First-principles data

formula; symmetry; case; functional; result
Ta2PdS6; C2/m, #12; neutral Pd on the Ta site, 27-atom cell; PBE+D3(BJ); "average outward movement of the atoms coordinating the defect site 0.040 Å; maximum host-atom displacement 0.326 Å"
Ag10P2S8ICl3; Cm, #8; -; DFT-PBE; ΔH_f -0.3 eV per atom
Sb2S3; Pnma, #62; two-dimensional crystal, 2 layers; PBE+D3(BJ); cleaving energy 0.6 J/m^2
KO4Br(0 0 1); I41/a, #88; 9.8 Å film; RPBE; conduction band minimum below the vacuum level 3.9 eV